Simulation summary

Formula & Space group & lab value & Theory & Remark & Net moment [μB/atom] \\
\hline
B2 RuAl & Pm-3m & - & r2SCAN & - & 0.0 \\
green phase BaDy2CuO5 & - & - & PBE0 & in its own antiferromagnetic order; 4f moments left out & 0.0 \\
W18O49 & P2/m & - & RPBE & - & 0.0 \\
cubic Laves phase GdRh2 & - & saturation moment per atom = 2.27 μB (cubic Laves) & PBEsol & - & 2.3 \\